DFT results

Within HSE06@PBE, orthorhombic Ta2O5 (tantalum(V) oxide) [Pmmn] is found to have a calculated band gap of 4.00 eV. In experiments on Ta2O5 (phase not stated), the band gap is 3.9 eV.